{"compound": "Bi4SeS2", "space_group": "R-3m", "method": "G₀W₀@r2SCAN", "narrowing of the bands at the Fermi level by G0W0 from r2SCAN [%]": -6, "occupied bandwidth by G0W0 from r2SCAN [eV]": 6.28, "quasiparticle weight Z at the Fermi level by G0W0 from r2SCAN": 0.724}
{"compound": "CuBe2GaS4", "space_group": "I-42m", "system": "temperature: 300, mass of: S, mass: 79.0", "method": "Boltzmann equation in r2SCAN, with S's mass set to 79", "share of the lattice thermal conductivity that is tunnelling between modes at 300 K by the Boltzmann equation in r2SCAN, with one element's mass changed [%]": 0.62, "share of the heat-carrying phonons' scattering that is by four-phonon collisions at 300 K by the Boltzmann equation in r2SCAN, with one element's mass changed [%]": 7.7, "free path beyond which half of the heat is carried at 300 K by the Boltzmann equation in r2SCAN, with one element's mass changed [nm]": 202.2, "lattice thermal conductivity along a at 300 K by the Boltzmann equation in r2SCAN, with one element's mass changed [W/(m K)]": 21.76, "lattice thermal conductivity along b at 300 K by the Boltzmann equation in r2SCAN, with one element's mass changed [W/(m K)]": 21.76, "lattice thermal conductivity along c at 300 K by the Boltzmann equation in r2SCAN, with one element's mass changed [W/(m K)]": 19.25}
{"compound": "Ta4SiB", "space_group": "P4/mcc", "method": "DFT (r2SCAN)", "density [g/cm³]": 14.31, "energy above competing phases [meV/atom]": 12, "cohesive energy [eV/atom]": 7.71, "states at Fermi level [per eV per atom]": 0.34}
{"compound": "BaRh2Zn3", "space_group": "P6/mmm", "system": "spin-orbit: if heavy", "method": "isotropic Eliashberg theory in r2SCAN", "superconducting temperature by isotropic Eliashberg theory in r2SCAN, with any correction for spin-orbit coupling [K]": 0.0}
{"compound": "RbCu2TaSe4", "space_group": "Ama2", "method": "r2SCAN, of the electrons alone, at long wavelengths", "birefringence": 0.222, "refractive index": 2.334}
{"compound": "Sc5Si2Sb2", "space_group": "Cmce", "method": "r2SCAN+rVV10", "net magnetic moment [μB per atom]": 0.00}
{"compound": "Rb3NaRu2O8", "space_group": "P-3m1", "method": "DFT (r2SCAN)", "volume [Å³ per atom]": 17.9}
{"compound": "La2Ag5Cd5", "space_group": "Pmmm", "method": "DFT (r2SCAN)", "shear modulus [GPa]": 30, "Young's modulus [GPa]": 80}
{"compound": "LiPdAl2", "space_group": "Fm-3m", "method": "DFT (r2SCAN)", "shear modulus [GPa]": 63, "Young's modulus [GPa]": 160}
{"compound": "LaY2Mg2", "space_group": "I4/mmm", "method": "DFT (r2SCAN)", "density [g/cm³]": 3.97, "energy above competing phases [meV/atom]": 18, "cohesive energy [eV/atom]": 3.20, "states at Fermi level [per eV per atom]": 0.98}
{"compound": "Nb4NiGe", "space_group": "P4/mcc", "method": "DFT (r2SCAN)", "bulk modulus [GPa]": 194}
{"compound": "Dy2O2(CN2)", "space_group": "P-3m1", "system": "(01-11) facet", "method": "DFT (r2SCAN)", "surface energy [J/m²]": 0.78}